First-principles data

(101) surface of α-cristobalite SiO2 with 4.9 Q³ silanols/nm², band of the umbrella of CH3 bonded to Si (3 modes per cell) at the reacting site before the step O-SiMe3* + AlMe3 → O-AlMe2* + SiMe4 (earlier: SiMe3(NMe2) binds at O-H and loses NMe2 as HNMe2), lateral cell size 1.6 nm² / r2SCAN+rVV10 (remark: such values missed their lab check in r2SCAN+rVV10) / harmonic wavenumber (intensity-weighted mean) 1272 cm-1 / harmonic wavenumber with D in place of H 1013 cm-1